DFT results

| Formula | Symmetry | Method | Remark | Result |
|---|---|---|---|---|
| single-layer WSSe (S side down) contacted by graphite | - | r2SCAN+rVV10 with HSE06 band edges | this method failed a lab check: a barrier's change between two contacts, against spectra | Schottky barrier height for electrons 0.469 eV; Schottky barrier height for holes 1.46 eV |
| single-layer PtTe2 contacted by Bi (0001) | - | r2SCAN+rVV10 | - | unrelaxed W_sep 0.359 J m-2; interlayer distance 3.10 Å; contact work function 4.16 eV; vacuum level shift on adding the 2D layer 0.169 eV |
| Hf3AlN (001) grown on Ru (10-10) | - | r2SCAN+rVV10 | - | work of separation per unit area 5.05 J m-2; shortest interfacial contact distance 2.45 Å; contact potential difference V_CPD -0.786 eV |
| AlSb (110)/In2O3 (110) | - | r2SCAN+rVV10 with HSE06 band edges | - | valence band offset of AlSb with respect to In2O3 2.98 eV; conduction band offset of AlSb with respect to In2O3 1.93 eV |
| CoPt (100) grown on Cu3VS4 (110) | - | r2SCAN+rVV10 | - | shortest interfacial contact distance 2.25 Å; interface dipole barrier -1.49 eV |
| Nb3Te (110) grown on InAs (110) | - | r2SCAN+rVV10 | this method failed a lab check: work of separation | work of separation per unit area 3.07 J m-2 |
| Ir (100)/ZrOS (100) | - | r2SCAN+rVV10 with HSE06 band edges | this method failed a lab check: a barrier's change between two metals on one substrate | Schottky barrier height for electrons 1.20 eV; Schottky barrier height for holes 2.28 eV |
| SrSi6N8 (100)/BaSnO3 (100) | - | r2SCAN+rVV10 with HSE06 band edges | - | valence band offset of SrSi6N8 with respect to BaSnO3 1.79 eV; conduction band offset of SrSi6N8 with respect to BaSnO3 3.65 eV |
| cubic ordered W0.875Mo0.125 | Im-3m | r²SCAN | - | magnetic moment 0.00 Bohr magnetons per atom |
| β-(Al0.25Ga0.75)2O3/β-(Al0.375Ga0.625)2O3, pseudomorphic on β-(Al0.375Ga0.625)2O3(010) | - | a dielectric-dependent hybrid + SOC | this method failed a lab check: barrier for holes | valence band offset of β-(Al0.25Ga0.75)2O3 with respect to β-(Al0.375Ga0.625)2O3 0.0505 eV |
| AlSc in contact with a-SiO2 | - | r2SCAN with HSE06 band edges | a learned potential made the glass; doubtful | Schottky barrier height for holes 5.65 eV |
| Cmcm Nb2B3(010) on C2/m In2Si2O7(010) | - | r2SCAN+rVV10 with HSE06 band edges | this method failed a lab check: a barrier's change between two metals on one substrate | Schottky barrier height for electrons 0.498 eV; Schottky barrier height for holes 4.28 eV |
| R-3m KHoS2(0001) on F-43m GaAs(111)A, fit 3 | - | r2SCAN+rVV10 | - | work of separation per unit area 0.335 J m-2; shortest interfacial contact distance 3.30 Å; interface dipole barrier -1.68 eV |
| LaCuO2 (01-12)/BaZrO3 (100) | - | r2SCAN+rVV10 with HSE06 band edges | - | valence band offset of LaCuO2 with respect to BaZrO3 1.07 eV; conduction band offset of LaCuO2 with respect to BaZrO3 0.209 eV |
| single-layer GeSe contacted by Zn (0001) | - | r2SCAN+rVV10 | - | unrelaxed W_sep 0.587 J m-2; interlayer distance 3.00 Å; contact work function 4.25 eV; vacuum level shift on adding the 2D layer -0.0967 eV |
| ZrSSe/PtTeS bilayer | - | r2SCAN+rVV10 with HSE06 band edges | - | conduction band offset of ZrSSe with respect to PtTeS 0.274 eV |